DFT results

formula	symmetry	expt.	method	bulk elastic modulus [GPa]
Ba2 Ga1 S6 Sb1	Fm-3m, no. 225	-	PET-OMat-S (machine-learned potential)	56
Nb1 S2 Se2 Sn1	P3m1, no. 156	-	optB88-vdW	37
In2Te5	I4/m	-	GGA-PBEsol	20
LaBiSc2O6	P-3m1	-	SevenNet-0 (machine-learned potential)	143
Mo1 Ta1 W2	F-43m, no. 216	-	GGA-PBEsol	287
Pt1 Ru4	I4/mmm, no. 139	-	PET-OMat-S (machine-learned potential)	268
Bi	Fm-3m	Bi (R-3m): bulk modulus 31.6 GPa	PET-OMat-S (machine-learned potential)	48
Ga2Al3As5	R3m	-	GGA-PBEsol	71